We ran r2SCAN on low-density amorphous InGaZnO₄ (mass density 5.53 g/cm³) containing an O_i defect (where the defect of charge 0 is a peroxide species, first O coordinated to Ga at 1.87 Å and Zn at 1.95 Å, second to Zn at 1.96 and 2.19 Å) (remark: a learned potential made the glass; not checked against measurements, and a related check on crystals missed; a single hole may be bound too weakly; one site in one model) and found that its (-1/-2) thermodynamic transition level below the conduction band edge is 0.65 eV and its (-1/-2) thermodynamic transition level above the valence band edge is 0.84 eV. We ran r2SCAN on H interstitial in 2:2:1 (In:Ga:Zn) amorphous In-Ga-Zn oxide (simulation cell of 168 atoms, sample ID 1) (remark: a learned potential made the glass; not checked against measurements; the RPA puts such levels lower in energy) and found that its energy below the CB edge at which the formation energies of the most stable +1 site and the most stable -1 site cross (hydride only for charge -1) is -1.11 eV. We ran DD-PBE0 on O_i in a-In-Zn-O (In:Zn = 1:3) (at a site where it rests at charge 0 as a peroxide ion, with O bonded to Zn at 2.07 Å, In at 2.28 Å, In at 2.41 Å, and O bonded to Zn at 2.05 Å, Zn at 2.10 Å, In at 2.22 Å) (remark: a learned potential made the glass; not checked against measurements, and a related check on crystals missed; one site in one model; includes a lasting rearrangement of the glass) and found that its (0/-2) thermodynamic transition level below the conduction band edge is 1.00 eV and its (0/-2) thermodynamic transition level above the valence band edge is 1.68 eV. When the nitrogen-on-oxygen substitutional defect in amorphous indium-gallium-zinc oxide (In:Ga:Zn molar ratio of 1:1:2) (O site, d(Zn–O) = 1.92, 1.95 Å and d(In–O) = 2.11 Å in the defect-free cell) is calculated with r2SCAN (remark: a learned potential made the glass; not checked against measurements, and a related check on crystals missed; a single hole may be bound too weakly; one site in one model; includes a lasting rearrangement of the glass), the (+1/0) thermodynamic transition level below the conduction band edge is 0.22 eV and the (+1/0) thermodynamic transition level above the valence band edge is 1.11 eV. When the fluorine-on-oxygen substitutional defect in amorphous indium-gallium-zinc oxide (In:Ga:Zn molar ratio of 2:1:2) (original O-site coordination: 1 Zn + 3 In at 2.01, 2.08, 2.19 and 2.24 Å, respectively) is calculated with r2SCAN (remark: a learned potential made the glass; not checked against measurements; one site in one model; the ion has left its site, so it's more like an interstitial near a neutral vacancy), the (+1/-1) thermodynamic transition level below the conduction band edge is -0.78 eV. We ran DD-PBE0 on a-In₂O₃ with interstitial O (site that at defect charge 0 hosts a peroxo group, with three O–In bonds of 2.17, 2.46 and 2.46 Å from one O and two of 2.12 and 2.22 Å from the other) (remark: a learned potential made the glass; not checked against measurements, and a related check on crystals missed; a single hole may be bound too weakly; one site in one model; includes a lasting rearrangement of the glass) and found that its (0/-1) thermodynamic transition level below the conduction band edge is 0.19 eV, its (-1/-2) thermodynamic transition level below the conduction band edge is 1.07 eV, its (0/-1) thermodynamic transition level above the valence band edge is 2.47 eV and its (-1/-2) thermodynamic transition level above the valence band edge is 1.58 eV. We ran DD-PBE0 on the chlorine-on-oxygen substitutional defect in amorphous indium-gallium-zinc oxide (In:Ga:Zn molar ratio of 3:1:1) (original O-site coordination: 1 Zn + 3 In at 2.07, 2.12, 2.16 and 2.22 Å, respectively) (remark: a learned potential made the glass; not checked against measurements; one site in one model; the ion has left its site, so it's more like an interstitial near a neutral vacancy) and found that its (+1/-1) thermodynamic transition level below the conduction band edge is -0.70 eV. We ran DD-PBE0 on amorphous Ga₂O₃ with an O vacancy (sample average) (remark: a learned potential made the glass; not checked against measurements) and found that its EC − ε(+2/0) with each charge state at its lowest-energy site is 0.82 eV.